Calculated properties

[DFT (PBEsol)] Al substituting for Ni at the coincidence interface of NiAl(110) with Si-terminated 3C-SiC(111), interface area per antisite atom 1.16 nm², commensurate at 10:14 surface cells, 10.9° twist, SiC strains 1.4% / -0.6% (remark: the same calculation in r2SCAN missed its lab check; an idealized interface, with no sites tried inside the SiC; includes a transfer of charge that parted faces wouldn't have): Rice-Wang change in the work of separation per antisite atom (negative if embrittling) (antisite atom on the SiC fracture surface) = -1.34 eV